DFT results

DFT-r2SCAN gives Th4N4Se3 [Amm2, no. 38] a volume of 20.9 Å³ per atom.